{"compound": "bixbyite (Ia-3) In2O3 with a hydroxylated (111) face carrying bridging OH at an areal density of 3.4 nm⁻²", "system": "C atom (in C4H12NSi; bonded to 3 H and C; one of 2 alike) of the adsorbed product of the step O-H* + SiH2(NEt2)2 → O-SiH2(NEt2)* + HNEt2, at a coverage of 0.56/nm²", "method": "r2SCAN+rVV10", "remark": "the product may have lower forms", "interatomic distance between bonded C and H atoms [angstrom]": 1.09, "r(C-C) [angstrom]": 1.52, "height z (z = 0 at the top heavy atom of the adsorbate-free surface) [angstrom]": 2.0}
{"compound": "bare (100)-oriented germanium surface with asymmetric dimers in a primitive (2×2) pattern", "system": "C atom (in CH3; bonded to 3 H, and to Ge of the surface) of the adsorbed product of the step InMe3 → InMe2* + Me*, at a coverage of 0.78/nm²", "method": "r2SCAN+rVV10", "remark": "the product may have lower forms", "interatomic distance between bonded C and H atoms [angstrom]": 1.09, "adsorbate–surface C–Ge bond length [angstrom]": 1.97, "height z (z = 0 at the top heavy atom of the adsorbate-free surface) [angstrom]": 1.4}
{"compound": "hydroxylated monoclinic ZrO2(-111), with 4.5 bridging OH per nm²", "system": "C atom (bonded to H and 2 N; C-N 1.33 to 1.35 Å) of intact adsorbed 1,2,4-triazole, coverage 0.75 per nm²", "method": "r2SCAN+rVV10", "interatomic distance between bonded C and H atoms [angstrom]": 1.08, "height z (z = 0 at the top heavy atom of the adsorbate-free surface) [angstrom]": 1.8}
{"compound": "bare β-Si3N4(0001)", "system": "C atom (bonded to H and 2 C; C-C 1.36 to 1.45 Å; 3.1 Å above the adsorbate-free surface's top heavy atom) of adsorbed MgCp2 (with a ligand detached from its metal), coverage 0.67 per nm²", "method": "r2SCAN+rVV10", "remark": "the surface is metastable, as it has a lower form; partly dissociated, with a bond stretched by over 18%; at best metastable, as a reacted form is lower", "interatomic distance between bonded C and H atoms [angstrom]": 1.08}